Formula & Case & Method & Remark & Log10 of the zero-point-corrected reverse rate per second (at 125 °C) & Log10 of the zero-point-corrected reverse rate per second (at 400 °C) \\
\hline
regular N atom near the interface of nitrided SiO2 on the polar faces of 4H-SiC & 1.1 Å into the amorphous SiO2 from interface 1, the Si face, (0001), of 4H-SiC against nitrided SiO2, total charge +1, reaction: H in a bond of the channel → H on the interface's N & HSE06 + transition-state theory with a kT/h prefactor & one path at one site in one model; the products have a lower arrangement; not checked against measurements & -1.1 & 4.9 \\
regular Si-N bond near the interface of Si3N4 on Si(001) & 0.5 Å into the Si from interface 1, total charge 0, reaction: Si-N + H2O → Si-OH + H-N & HISS + transition-state theory with a kT/h prefactor & one path at one site in one model; not checked against measurements & 2.0 & 6.7 \\
defect-free O site near the all-amorphous interface of HfO$_2$ on InGa$_3$Zn$_2$O$_8$ & 5.8 Å into the amorphous HfO2 from interface 1, total charge +1, reaction: O-H → H on another O, sought towards the channel's middle & r2SCAN + transition-state theory with a kT/h prefactor & one path at one site in one model; not checked against measurements & 10.1 & 11.5 \\
regular O atom near the interface of HfO2/SiO2 on Si(001) & 1.0 Å into the amorphous SiO2 from interface 1, the upper (001) face of Si against SiO2, total charge +1, reaction: H in a bond of the channel → H on the interface's O & HISS + transition-state theory with a kT/h prefactor & one path at one site in one model; not checked against measurements & -2.2 & 4.2 \\